DFT results

With r2SCAN+rVV10, we obtain for the reaction O-H* + Ti(OiPr)4 → O-Ti(OiPr)3* + iPrOH (first ligand exchange) on germanium (100)-(2×1) surface passivated with one OH and one H per dimer, OH groups in a line on one side of the dimer row (1.28 nm² simulation cell) a new Ti-O bond length in the product of 1.81 angstrom.

Calculations on the reaction O-H* + TiCl4 → O-TiCl3* + HCl on TiN(111), with a full layer of O in the places of the next N, and H on one O in three (0.93 nm² cell) with r2SCAN+rVV10 (remark: a structure isn't fully relaxed) yield a newly formed Ti-O bond length in the product of 1.85 angstrom.

With r2SCAN+rVV10, we obtain for the reaction O-H* + Ti(NMe2)4 → O-Ti(NMe2)3* + HNMe2 (first ligand exchange) on amorphous Ta2O5 with a surface OH concentration of 4.7 per nm² (1.27 nm² simulation cell) (remark: one patch of a glass that a learned potential made) a new Ti-O bond length in the product of 1.92 angstrom.

With r2SCAN+rVV10, we obtain for the reaction O-H* + TiCl4 → O-TiCl3* + HCl (first ligand exchange) on anatase TiO2(001) surface hydroxylated with 4.7 singly coordinated (terminal) OH per nm² (1.28 nm² simulation cell) (remark: other bonds change too) a new Ti-O bond length in the product of 1.74 angstrom.